DFT results

At the r2SCAN+rVV10 level, a monolayer of In2SeTe2 adopting the α-In2Se3 structure, layer sequence Te–In–Se–In–Te from top to bottom (coherent polarization switching at fixed lattice, from fourfold-coordinated metal at the bottom and sixfold at the top, s = path length over all atoms) (remark: not checked against measurements) shows a middle anion height relative to the mean metal height, up positive, at s = 2.03 Å of 0.11 Å and a middle anion height relative to the mean metal height, up positive, at s = 2.34 Å of 0.00 Å.